monoclinic RbCa7W7ReO32 (P2, #3) by r2SCANh → formation energy per atom -2.7 eV atom⁻¹
rhombohedral Ni4TiGe3O12 (R-3, #148) by r2SCAN → formation energy per atom -1.8 eV atom⁻¹
monoclinic FeB3 (P2_1/m, #11) by r2SCAN → formation energy per atom -0.1 eV atom⁻¹
monoclinic Rb3LaIrO6 (C2, #5) by r2SCAN → formation energy per atom -1.7 eV atom⁻¹
triclinic Mg7Be8InS16 (P1, #1) by r2SCANh → formation energy per atom -1.3 eV atom⁻¹
hexagonal CsTa8Si8N20 (P-6m2, #187) by r2SCAN+rVV10 → formation energy per atom -1.3 eV atom⁻¹
rhombohedral Co2Ni5Ga4Sb4 (R-3m, #166) by r2SCAN+rVV10 → formation energy per atom -0.3 eV atom⁻¹
tetragonal Ba2RhH6 (I4/mmm, #139) by r2SCAN → formation energy per atom -0.6 eV atom⁻¹
rhombohedral CuZn7Al7GeP8S8 (R3m, #160) by r2SCANh → formation energy per atom -0.8 eV atom⁻¹
triclinic Ti3B27O9N25 (P1, #1) by r2SCAN → formation energy per atom -1.7 eV atom⁻¹
triclinic KZn7Pd7NbF48 (P1, #1) by r2SCAN0 → formation energy per atom -2.1 eV atom⁻¹
tetragonal NaSr4GeSe4 (P-4, #81), non-spin-polarized by r2SCAN → formation energy per atom -1.9 eV atom⁻¹
monoclinic BiNb18Sb10HTe31 (Cm, #8), non-spin-polarized by r2SCAN+rVV10 → formation energy per atom -0.5 eV atom⁻¹
tetragonal BaSr3Mn2Ti2O12 (P-4m2, #115) by r2SCAN → formation energy per atom -3.0 eV atom⁻¹
monoclinic Rh2SnTe (P2_1/c, #14) by r2SCAN+rVV10 → formation energy per atom -0.5 eV atom⁻¹
orthorhombic MgBe3Te2Se2 (Pmn2_1, #31) by r2SCAN+rVV10 → formation energy per atom -0.8 eV atom⁻¹
Rh2TlAs2 (P4/nmm) by r2SCAN → formation energy per atom -0.2 eV atom⁻¹
cubic RbKPd4 (F-43m, #216) by r2SCAN → formation energy per atom 0.0 eV atom⁻¹
rhombohedral beryllium aluminate (R-3, #148) by r2SCAN → formation energy per atom -3.2 eV atom⁻¹; vs expt.: BeAl2O4 (Pnma): formation enthalpy = -2301 kJ/mol, or -3.4066 eV/atom (298 K)
monoclinic Y2Bi4S9 (C2/m, #12) by HSE06+D3 → formation energy per atom -1.0 eV atom⁻¹
TiGeO4 (Cmcm) by r2SCAN → formation energy per atom -2.4 eV atom⁻¹
triclinic PbZn4SnO4 (P1, #1) by r2SCAN+rVV10 → formation energy per atom -1.2 eV atom⁻¹
rhombohedral AgBi2Te4 (R-3m, #166) by r2SCAN+rVV10 → formation energy per atom -0.2 eV atom⁻¹
tetragonal Mg5PdCd4Si10P20 (I-4, #82) by r2SCAN → formation energy per atom -0.3 eV atom⁻¹
orthorhombic UHf3C4 (Pmmm, #47) by r2SCAN → formation energy per atom -0.9 eV atom⁻¹
monoclinic Ba3SnGe3Se (C2/m, #12) by r2SCAN → formation energy per atom -1.1 eV atom⁻¹
monoclinic Cu2Al2Te3Se (C2, #5) by r2SCAN+rVV10 → formation energy per atom -0.5 eV atom⁻¹
orthorhombic MgBeTe2 (Pna2_1, #33) by r2SCAN+rVV10 → formation energy per atom -0.7 eV atom⁻¹
cubic CrCoPt6 (Fm-3m, #225) by r2SCAN → formation energy per atom -0.2 eV atom⁻¹
tetragonal CrMn5RhIr5Pd (P4/mmm, #123) by r2SCAN → formation energy per atom -0.4 eV atom⁻¹
tetragonal ScCo7Ga16 (I4/mmm, #139) by r2SCAN → formation energy per atom -0.2 eV atom⁻¹
orthorhombic ZrSb3 (Pmc2_1, #26) by r2SCAN+D4 → formation energy per atom -0.4 eV atom⁻¹